Computed values

LaBiO$_{4}$ [C2/c] by MVS → mean electron mass 0.47 electron masses
SeTe2 [P1] by HSE06+D3 → lowest optical phonon at the zone centre (negative if imaginary) 43.44 cm⁻¹
ordered HgSe$_{0.8}$Te$_{0.2}$ [R3m], on the lattice of Cd5Se4Te by Hartree-Fock → theoretical smallest direct gap 4.825 eV
Au$_{2}$HPS$_{4}$ [P1] by r2SCAN → longest distance from H to its first shell of neighbours 1.351 Å
Ag$_{4}$In [I4/m] by LDA (remark: doubtful: it includes the strain energy of another functional's geometry) → energy of formation -0.03 eV per atom
Ag2ZnGeS3Te [Cm, No. 8] by SevenNet-0 (machine-learned potential) → volume 24.2 Å³ per atom
PoTeSe$_{4}$ [P2/m] by LDA → lowest optical phonon at the zone centre (negative if imaginary) 20.21 cm⁻¹
Ca$_{2}$LaTaO$_{6}$ [R-3], at 20 GPa by r2SCAN → change in volume -11.43 %